DFT results

Task: estimate the r²SCAN+rVV10 result for KIr2Sb2 (I4/mmm).
Answer: magnetization M 0.00 μ_B/atom